First-principles data

LiAg2Al in P4/mmm, +1.5% biaxial strain in the (001) plane, other dimensions held; WC; average DOS within approximately ±0.2 eV of the Fermi level 0.259 states/eV per atom; ⟨vF⟩ 11.95 10⁵ m/s